Within optB88-vdW//r²SCAN+rVV10, the reaction O-H* + HfCp(OMe)3 → O-Hf(OMe)3* + CpH (HfCp(OMe)3 = (cyclopentadienyl)trimethoxohafnium) at a full inhibitor layer of acetic acid (bound by AcOH + OH* → C2H3O2* + H2O; 6.7 per nm²), less one molecule per cell, on amorphous HfO₂ with 6.7×10¹⁴ OH/cm² (1.19 nm² supercell) (remark: not checked against measurements; a surface atom is drawn up, over an unknown barrier; an unconfirmed saddle; one patch of a glass that a learned potential made) is found to have a transition-state energy (relative to the separated reactants) of 0.43 eV, an activation barrier (from the adsorbed state) of 1.41 eV and a shift of the transition-state energy by the inhibitor (inhibited less uninhibited surface, each at its best site) of 2.07 eV.